At the LDA+SOC level, InPdNi2 (#123) shows a net magnetic moment μ of 0.1 μB/atom.
At the DFT-r2SCAN level, B2 PdMn (#221) (biaxial ε_∥ = -1%, (110) plane) (remark: not the ground state) shows a net magnetic moment μ of 2.3 μB/atom.
At the LMBJ level, SnNi2O4 (#227) (remark: not the ground state) shows a net magnetic moment μ of 0.6 μB/atom.
When unstrained Ni3Al (L12, Pm-3m) is measured, the saturation moment per atom is 0.0575 μB. According to DFT-PBEsol, L12 trinickel aluminide (+3.6% (110) biaxial strain, out-of-plane dimension fixed) has a net magnetic moment μ of 0.2 μB/atom.